DFT results

compound	space group	case	method	remark	result
Au$_2$TlKI$_4$	#23	under biaxial strain of -2.4% in the (010) plane	HSE06 hybrid DFT	-	longest distance from Tl to its first shell of neighbours 4.460 Å; strain normal to the (010) plane 2.245 %
TlFeSe2	C2/m	-2% uniaxial strain along [010]	r2SCAN meta-GGA	not the ground state; doubtful	longest distance from Tl to its first shell of neighbours 3.426 Å; mean transverse strain 0.655 %
Tl$_3$AlNi$_6$Y$_2$	#12	under biaxial strain of +2% in the (100) plane	r2SCAN meta-GGA	-	longest distance from Tl to its first shell of neighbours 2.916 Å; strain normal to the (100) plane -2.443 %
In$_2$KTlO$_2$	#8	under an applied pressure of 6 GPa	r2SCAN meta-GGA	-	longest distance from Tl to its first shell of neighbours 3.633 Å; change in volume -14.90 %